Simulation summary

Crystal	Space group	Case	Method	Remark	Enthalpy of formation [eV per atom]	experiment
WMoTe4	-	sheet	MACE-MPA-0 (machine-learned potential)	-	-0.22	-
In2GaAl2P5	Cm	-	PBE+D3(BJ)	doubtful: it includes the strain energy of another functional's geometry	-0.37	-
HfMoSe3Te	P3m1	-	optB88-vdW	-	-0.73	-
PtPdNiSi6	Imm2	-	optB88-vdW	-	-0.19	-
Ti3Al	P63/mmc	-	DFT (LDA)	-	-0.30	formation enthalpy = -101.2 kJ/mol, or -0.26222 eV/atom (from fcc Al and alpha-Ti)
GaAlNSb	P3m1	-	vdW-DF	doubtful: it includes the strain energy of another functional's geometry	-0.11	-
Li2MnO2	P-3m1	-	DFT-PBE	doubtful: it includes the strain energy of another functional's geometry	-1.68	-
CoPt2NiSi4	Pm	-	DFT-PBE	-	-0.61	-
CdSnO2	P4/nmm	-	MACE-MPA-0 (machine-learned potential)	-	-1.11	-
ordered Cd0.8Hg0.2Se	P63mc	-	DFT-PBEsol	-	-0.48	-
TaMoP2Cl2	P-6m2	-	PBE+D3(BJ)	-	-0.44	-
ordered Sn0.5Ge0.5O2	Cc	-	MACE-MPA-0 (machine-learned potential)	-	-1.62	-